{"formula": "cubic In2OTh6(2 1 1) slab", "sg": "Fm-3m", "xc": "r2SCAN", "work function Φ [eV]": 3.17}
{"formula": "monolayer PtS2 on Nb2CS2", "xc": "r2SCAN+rVV10", "unrelaxed work of separation W_sep [J/m2]": 0.282, "interlayer spacing at the contact [Å]": 3.24, "contact work function [eV]": 5.95, "E_vac(with sheet) − E_vac(without sheet) [eV]": -0.145}
{"formula": "cubic ScF3(110) grown on cubic CdTe(110)", "xc": "r2SCAN+rVV10 with HSE06 band edges", "valence band discontinuity ΔE_v (positive if higher in ScF3) [eV]": -5.90, "conduction band discontinuity ΔE_c (positive if higher in ScF3) [eV]": 1.60}
{"formula": "cubic KZnF3(100) grown on cubic Ge(100)", "xc": "r2SCAN+rVV10 with HSE06 band edges", "valence band discontinuity ΔE_v (positive if higher in KZnF3) [eV]": -4.12, "conduction band discontinuity ΔE_c (positive if higher in KZnF3) [eV]": 1.59}
{"formula": "In/ZnS(110) interface", "xc": "r2SCAN", "interface energy E_int [J/m2]": -0.0458}
{"formula": "InP/Zn0.25Cd0.25Mg0.5Se heterojunction, strained to InP (110)", "xc": "HSE06+SOC", "valence band discontinuity ΔE_v (positive if higher in InP) [eV]": 0.818, "calculated band gap E_g of InP [eV]": 1.38, "calculated band gap E_g of Zn0.25Cd0.25Mg0.5Se [eV]": 2.56}
{"formula": "I4/mcm Zr2Si(101) on Fm-3m Xe(100)", "xc": "r2SCAN+rVV10 with HSE06 band edges", "remark": "this method failed a lab check: a barrier's change between two metals on one substrate", "Schottky barrier Φ_n [eV]": 1.43, "Schottky barrier Φ_p [eV]": 5.54}
{"formula": "cubic Rb2TeCl6(110) grown on cubic Lu2Ti2O7(110)", "xc": "r2SCAN+rVV10 with HSE06 band edges", "valence band discontinuity ΔE_v (positive if higher in Rb2TeCl6) [eV]": 0.522, "conduction band discontinuity ΔE_c (positive if higher in Rb2TeCl6) [eV]": -0.674}
{"formula": "orthorhombic perovskite SrRuO3(100)/cubic ZnS(110), lattice match 2", "xc": "r2SCAN+rVV10", "remark": "this method failed a lab check: work of separation", "separation work [J/m2]": 1.34}
{"formula": "orthorhombic B6Ta5", "sg": "Cmmm", "xc": "r2SCAN", "mass density [g/cm^3]": 13.76, "E_hull (compound itself excluded from the hull) [meV atom⁻¹]": 13, "atomization energy per atom [eV per atom]": 7.83, "density of states at the Fermi level [per eV per atom]": 0.25}
{"formula": "fcc Co(100)/cubic NaCl(100)", "xc": "r2SCAN+rVV10", "shortest nearest-neighbour distance across the interface [Å]": 2.85, "potential step due to the interface dipole [eV]": 1.41}
{"formula": "orthorhombic TiSi(110) on a cubic BeSe(110) substrate", "xc": "r2SCAN+rVV10 with HSE06 band edges", "remark": "this method failed a lab check: a barrier's change between two metals on one substrate", "Schottky barrier Φ_n [eV]": 1.18, "Schottky barrier Φ_p [eV]": 2.16}
{"formula": "tetragonal Mg2PtSc2", "sg": "I4/mmm", "case": "partner: Mg(0001)", "xc": "r2SCAN", "r2SCAN work of adhesion to Mg(0001) [J/m2]": 1.07}
{"formula": "Fm-3m SrCl2(111) on Fddd RuGa2(010)", "xc": "r2SCAN+rVV10", "separation work [J/m2]": 0.653, "shortest nearest-neighbour distance across the interface [Å]": 2.53, "potential step due to the interface dipole [eV]": -0.793}
{"formula": "Y3Si5 on BeTe(110)", "xc": "r2SCAN with HSE06 band edges", "remark": "this method failed a lab check: a barrier's change between two contacts on one III–V crystal; this method failed a lab check: a barrier's change between two nitrides or other such compounds on Si or Ge", "Schottky barrier Φ_n [eV]": 1.86, "Schottky barrier Φ_p [eV]": 0.549}
{"formula": "cubic Y2O3(110)/tetragonal HfO2(100)", "xc": "r2SCAN+rVV10", "separation work [J/m2]": 3.17, "shortest nearest-neighbour distance across the interface [Å]": 2.08, "potential step due to the interface dipole [eV]": -1.33}
{"formula": "InxGa1−xAs (x = 0.125)/AlAs heterojunction, strained to GaAs (001)", "xc": "HSE06+SOC", "conduction band discontinuity ΔE_c (positive if higher in AlAs) [eV]": 0.248, "valence band discontinuity ΔE_v (positive if higher in In0.125Ga0.875As) [eV]": 0.634, "calculated band gap E_g of In0.125Ga0.875As [eV]": 1.09, "calculated band gap E_g of AlAs [eV]": 1.97}
{"formula": "zinc-blende ZnTe(110) grown on trigonal Te(10-10), lattice match 2", "xc": "r2SCAN+rVV10 with HSE06 band edges", "valence band discontinuity ΔE_v (positive if higher in ZnTe) [eV]": -0.732, "conduction band discontinuity ΔE_c (positive if higher in ZnTe) [eV]": 0.890}
{"formula": "cubic BaO(100) grown on orthorhombic SrBi2Ta2O9(100)", "xc": "r2SCAN+rVV10 with HSE06 band edges", "valence band discontinuity ΔE_v (positive if higher in BaO) [eV]": 1.03, "conduction band discontinuity ΔE_c (positive if higher in BaO) [eV]": 0.520}
{"formula": "cubic MgAl2O4(111) grown on rhombohedral LiCoO2(0001), lattice match 3", "xc": "r2SCAN+rVV10 with HSE06 band edges", "valence band discontinuity ΔE_v (positive if higher in MgAl2O4) [eV]": -0.0243, "conduction band discontinuity ΔE_c (positive if higher in MgAl2O4) [eV]": 2.99}
{"formula": "tetragonal ordered Hf0.2Zr0.8Ta0.4Nb0.6Al6", "sg": "I4mm", "xc": "PBEsol", "magnetic moment per atom [μB per atom]": 0.00}
{"formula": "β-Al0.5In0.25Ga1.25O3/β-Al1.5In0.25Ga0.25O3 heterojunction, strained to β-Al1.5In0.25Ga0.25O3 (010)", "xc": "a dielectric-dependent hybrid+SOC", "conduction band discontinuity ΔE_c (positive if higher in β-Al1.5In0.25Ga0.25O3) [eV]": 0.785, "calculated band gap E_g of β-Al0.5In0.25Ga1.25O3 [eV]": 5.23, "calculated band gap E_g of β-Al1.5In0.25Ga0.25O3 [eV]": 6.36}
{"formula": "hexagonal NbSe2(0001)/cubic V3Si(111)", "xc": "r2SCAN+rVV10", "separation work [J/m2]": 2.81, "shortest nearest-neighbour distance across the interface [Å]": 2.43, "Φ(NbSe2) − Φ(V3Si) [eV]": 1.76}
{"formula": "tetragonal MgPd2(0 0 1) slab", "sg": "I4/mmm", "xc": "r2SCAN", "surface energy σ [J/m2]": 1.54}
{"formula": "Pm-3m ScRh3(100) on Fm-3m BaO(100)", "xc": "r2SCAN+rVV10", "shortest nearest-neighbour distance across the interface [Å]": 2.06, "potential step due to the interface dipole [eV]": 3.28}
{"formula": "β-(InxGa1−x)2O3 (x = 0.125)/β-Al1.25In0.5Ga0.25O3 heterojunction, strained to β-Al0.25In0.25Ga1.5O3 (010)", "xc": "a dielectric-dependent hybrid+SOC", "remark": "this method failed a lab check: barrier for holes", "valence band discontinuity ΔE_v (positive if higher in β-In0.25Ga1.75O3) [eV]": 0.102}
{"formula": "I-42d CuGaSe2(101) on I-42d CuInSe2(101)", "xc": "r2SCAN+rVV10", "separation work [J/m2]": 1.17, "shortest nearest-neighbour distance across the interface [Å]": 2.42, "potential step due to the interface dipole [eV]": -0.120}
{"formula": "Hf3TaN", "sg": "Pm-3m", "xc": "r2SCAN", "ΔH_f [eV per atom]": -0.76}
{"formula": "orthorhombic perovskite NaMgF3(001)/tetragonal BaSrTi2O6(100) [perovskite (110)]", "xc": "r2SCAN+rVV10", "separation work [J/m2]": 1.97, "shortest nearest-neighbour distance across the interface [Å]": 2.01, "potential step due to the interface dipole [eV]": -0.0165}
{"formula": "tetragonal ZnF2(100) grown on fluorite-type HgF2(110)", "xc": "r2SCAN+rVV10 with HSE06 band edges", "valence band discontinuity ΔE_v (positive if higher in ZnF2) [eV]": -0.276, "conduction band discontinuity ΔE_c (positive if higher in ZnF2) [eV]": 3.39}
{"formula": "Bi2Mg4O9", "sg": "R-3c", "xc": "r2SCAN", "magnetic moment per atom [μB per atom]": 0.00}
{"formula": "tetragonal GeO2(100) grown on orthorhombic AlTaO4(010), lattice match 2", "xc": "r2SCAN+rVV10 with HSE06 band edges", "valence band discontinuity ΔE_v (positive if higher in GeO2) [eV]": -1.48, "conduction band discontinuity ΔE_c (positive if higher in GeO2) [eV]": -2.71}